Computed values

Hf1 S1 Te1, 2D sheet / GGA-PBE (remark: doubtful) / vacuum work function 4.58 eV
AgCu2Sn (space group P21/m), (010) surface, 6.5 Å film / LDA / vacuum work function 4.82 eV
NiFe (space group P-6m2), (11-20) surface, 8.6 Å film / r²SCAN / vacuum work function 4.15 eV
Ga2 S4 Zn1, indium dopant on a zinc site in a sheet, on 1 of 4 sublattice sites / LDA / vacuum work function 3.97 eV
LaRhGe3 (space group I4mm), (100) surface, 8.8 Å film / LDA+SOC / vacuum work function 4.31 eV
Nb1 S4 W1, phosphorus dopant on a sulfur site (next to 1 Nb and 2 W) in a sheet, 4.17% P doping / GGA-PBEsol (remark: doubtful) / vacuum work function 5.89 eV
Co1 Sc1 Si1 (space group Pnma), (010) slab, 7.9 Å thick film / GGA-PBEsol / vacuum work function 4.20 eV
Nb3Mo4 (space group C2/m), (100) surface, 10.1 Å film / GGA-PBE / vacuum work function 4.07 eV
HfC, (001) film, about 12 Å thick / LDA / vacuum work function 4.49 eV
Mn1 Ni1 P1 (space group Pnma), (010) slab, 3.4 Å thick film / LDA / vacuum work function 4.99 eV
In2 Ni3 Sb2 (space group C2/m), (001) slab, 14.9 Å thick film / LDA / vacuum work function 4.13 eV
Li2 Mg1 Tl1 (space group Fm-3m), (110) slab, 7.1 Å thick film / PW91 / vacuum work function 3.58 eV
delta′-Ti2N, (100) slab, 8.2 Å thick film / r²SCAN / vacuum work function 3.23 eV
Co1 Cu2 (space group I4/mmm), (100) slab, 6.1 Å thick film / GGA-PBE / vacuum work function 4.16 eV
orthorhombic PtSi, (001) slab, 11.8 Å thick film / GGA-PBE / vacuum work function 4.71 eV; vs experiment: PtSi (Pnma): work function = 5.4 eV (approximate mid-value of reported values)
Co1 Cu1 (space group C2/m), (100) slab, 16.4 Å thick film / GGA-PBE / vacuum work function 4.83 eV